Q: What does rev-vdW-DF2 give for GeSi$_{2}$C$_{2}$ [R3m]?
A: The formation energy from the elements is 0.59 eV/atom.

Task: estimate the PBEsol result for ordered PbS$_{0.5}$Se$_{0.5}$ [R-3m].
Answer: relative energy vs. the C2/m polymorph -1.47 meV per atom